Calculated properties

- α-cristobalite SiO2(101) surface with 4.9 single silanol groups per nm², C atom (in C7H19HfN2O; bonded to 3 H and N; 3.9 Å above the adsorbate-free surface's top heavy atom) of the adsorbed product of the step O-Hf(NEtMe)3* + MeOH → O-Hf(NEtMe)2(OMe)* + HNEtMe (earlier: Hf(NEtMe)4 binds at O-H and loses NEtMe as HNEtMe), coverage 0.61 per nm²: r2SCAN+rVV10 (remark: the product may have lower forms) shortest C–H bond length 1.09 Å, max. C-H bond distance 1.10 Å, r(C-N) 1.45 Å
- Ru(0001)-p(2×2)-O (θ = 1/4, hcp sites), C atom (bonded to 3 H and N; C-N 1.40 Å; one of 3 alike) of intact adsorbed Al(NMe2)3, coverage 0.99 per nm²: r2SCAN+rVV10 shortest C–H bond length 1.09 Å, max. C-H bond distance 1.19 Å, height above the topmost non-hydrogen atom of the adsorbate-free surface 1.7 Å
- bare Mo(110), C atom (in CH3; bonded to 3 H, and to 3 Mo of the surface; one of 2 alike) of reacted GaMe3 (split into CH3Ga (on Mo) and 2 × CH3 (on Mo)), coverage 0.89 per nm²: r2SCAN+rVV10 (remark: other products may be lower) shortest C–H bond length 1.11 Å, max. C-H bond distance 1.12 Å, closest C–Mo contact distance to the surface 2.26 Å, longest C–Mo(surf) bond length 2.47 Å, height above the topmost non-hydrogen atom of the adsorbate-free surface 1.8 Å